First-principles data

LDA (VWN) gives Ti₄Si₃C (space group Pm3̄m) a calculated band gap of 0.00 eV.
HSE predicts that intermetallic VNb₂ (space group I4/mmm) has a formation energy of 0.05 eV per atom.
GGA-PBEsol predicts that BaMnAs (space group P4/nmm) has a density of states within about 0.2 eV of the Fermi level of 0.644 states/eV per atom, a spin polarisation near the Fermi level of -30.13 %, a shear modulus (Hill average) of 15.97 GPa, a Young's modulus (Hill average) of 40.89 GPa, an elastic constant C11 of 84.61 GPa and an elastic constant C12 of 32.42 GPa.
GGA-PBEsol gives cubic spinel Zn₂GeO₄ a lowest optical phonon at the zone centre (negative if imaginary) of 103.2 cm⁻¹, a mean lattice thermal conductivity at 300 K of 11.17 W/(m K) and a mean lattice thermal conductivity at 300 K with a single isotope of each element of 11.42 W/(m K).
HSE predicts that In3Al2PAs4 (space group R3m) has a calculated smallest direct gap of 1.224 eV and a hole mass (harmonic mean over directions) of 0.178 m_e.
HSE predicts that intermetallic SrNiCuGa (space group R3m) (remark: doubtful: it includes the strain energy of another functional's geometry) has a formation energy of -0.30 eV per atom.
Stillinger-Weber (force field) predicts that ZnCd₂SSe₂ (space group P3m1) (remark: without LO-TO splitting) has a highest zone-center phonon of 421 cm⁻¹.
sX-LDA gives In2Ga2As3Sb (space group P3m1) (+1% biaxial strain in the (0001) plane) a calculated band gap of 0.00 eV.